DFT results

compound; symmetry; system; theory; remark; result
Mg2Zn3S4O; C2; -; r²SCAN+D3(BJ)-ATM; -; "hole mass (harmonic mean over directions) 0.611 m_e; energy of mixing from Mg2Zn3O5 and Mg2Zn3S5 in the C2 structure 20.46 meV/atom"
Ag4 Cu1 In1; P4/mmm, No. 123; point defect Mg_Ag (13-fold site), substituted fraction x = 1/16; r²SCAN+SOC; doubtful; density of states within about 0.4 eV of the Fermi level 0.301 states/eV per atom
Al1 Ca1 H1 Si1; P3m1, No. 156; (11-20) facet, 10.3 Å thick film; r2SCAN meta-GGA; -; electron affinity 3.69 eV
In2 Nb1 O8 Ta1; P2, No. 3; -; HSE06 hybrid DFT; -; calculated band gap 5.02 eV
ZrTiS2Se2; P2/m; -; HSE06+D3(BJ); -; calculated band gap 0.45 eV
Li2 Nb1 O3; C2/m, No. 12; point defect Sb_Nb, substituted fraction x = 1/6; optB88-vdW; doubtful: it includes the strain energy of another functional's geometry; substitution energy 5.00 eV
Al3 Co2 Pt1; -; film with its surfaces parallel to the (110) planes, thickness t ≈ 8 Å (ordered-cell indices); GGA-PBEsol; -; magnetic moment 0.16 μB/atom
Cd1 Mg3 O8 Zn4; C2, No. 5; point defect Ni_Zn (site 1 of 3), substituted fraction x = 1/8; PBEsol+SOC; -; "net spin moment of the cell 2.005 μB; largest spin moment on one atom 1.537 μB; largest orbital moment on one atom, in size 0.240 μB"
Ba1 Ge2 Mn2; I4/mmm, No. 139; (1 0 1) facet, 3.8 Å thick film; HISS; doubtful: it includes the strain energy of another functional's geometry; surface energy 0.78 J/m2
Ta3B4; Immm; P substituting for B (9-fold site), 1 in 20; v2-sregTM; -; density of states within about 0.4 eV of the Fermi level 0.295 states/eV per atom
Cu2SnTe2S; Cc; -; r2SCAN meta-GGA; -; volume 25.5 Å³/atom
Se5 Te1; C2, No. 5; -; GGA-PBEsol; -; volume 25.2 Å³/atom
Ag3 In1 Sn2; Cmcm, No. 63; (0 1 0) facet, 12.8 Å thick film; HSEsol; -; calculated band gap 0.00 eV
Ga1 In3 Mg2 O8; R3m, No. 160; -; MACE-MPA-0 (machine-learned potential); -; bulk modulus 133 GPa
Co1 Cu1 Ru1; -; film with its surfaces parallel to the (10-10) planes, thickness ≈ 9 Å; GGA-PBEsol; -; work function 4.76 eV
La8GeTe4S3; R-3m; -; r²SCAN+D3(BJ); -; density of states within about 0.4 eV of the Fermi level 0.447 states/eV per atom